Simulation summary

Crystal & Space group & System & Functional & Remark & Result \\
\hline
La2Sc3In2N7 & R3m & on the lattice of Y2Sc3In2N7 & PBEsol & - & lowest zone-center optical phonon frequency (negative if imaginary) 51.61 cm^-1 \\
AuPt2Mg3 & P4/mmm, No. 123 & +1.5% biaxial strain in the (110) plane, other dimensions held & HSE06 & without LO-TO splitting & highest optical phonon frequency at Γ 302 cm^-1 \\
PbSe2 & Pa-3 & - & HSE06 & - & lowest zone-center optical phonon frequency (negative if imaginary) 17.76 cm^-1 \\
PdNi2Se4 & Cmmm, No. 65 & - & PBEsol+DMFT & - & largest paramagnetic-state d-shell local moment at long times 0.209 Bohr magnetons; largest instantaneous d-electron local moment 1.049 Bohr magnetons; mass enhancement factor 1.395 \\